DFT results

Al(N(CH3)2)(acac) adsorbed on Al-terminated θ-CuAl2(001) (acac: acetylacetonate) was studied in rev-vdW-DF2, where its shortest bond from adsorbate Al to surface Al equals 2.56 Å, its shortest bond from adsorbate C to surface Al equals 2.14 Å, its shortest bond from adsorbate O to surface Al equals 1.88 Å, its shortest bond from adsorbate N to surface Al equals 2.05 Å, its longest C-C bond length within the adsorbate equals 1.52 Å and its longest Al-O bond length within the adsorbate equals 1.82 Å.
Within rev-vdW-DF2, AlHCl on Al-terminated RuAl(100) is found to have a shortest bond from adsorbate Al to surface Al of 2.59 Å, a shortest bond from adsorbate Al to surface Ru of 3.12 Å, a shortest bond from adsorbate Cl to surface Al of 2.39 Å, a shortest bond from adsorbate H to surface Al of 1.75 Å, a Al-Cl bond length within the adsorbate of 2.38 Å and a Al-H bond length within the adsorbate of 1.74 Å.
AlH(CH3)2 on Al-terminated γ-TiAl(110) was studied in rev-vdW-DF2, where its shortest bond from adsorbate Al to surface Al equals 2.54 Å, its shortest bond from adsorbate Al to surface Ti equals 2.75 Å, its shortest bond from adsorbate C to surface Al equals 2.13 Å, its shortest bond from adsorbate H to surface Ti equals 1.87 Å, its shortest bond from adsorbate H to surface Al equals 2.03 Å and its longest Al-C bond length within the adsorbate equals 2.31 Å.
Within rev-vdW-DF2, Al(C2H5)I2 adsorbed on Al/Sc-terminated Al3Sc(111) (remark: some starts fell apart, so it may be short-lived) is found to have a shortest bond from adsorbate Al to surface Al of 2.62 Å, a shortest bond from adsorbate Al to surface Sc of 3.18 Å, a shortest bond from adsorbate I to surface Sc of 3.02 Å, a shortest bond from adsorbate I to surface Al of 3.24 Å, a Al-C bond length within the adsorbate of 1.99 Å and a C-C bond length within the adsorbate of 1.53 Å.